{"formula": "BaMg2AuSi", "sg": "I4mm", "case": "(100) surface, 9.1 Å film", "xc": "rMS-RPBEl", "density of states within about 0.2 eV of the Fermi energy [states/eV per atom]": 0.467}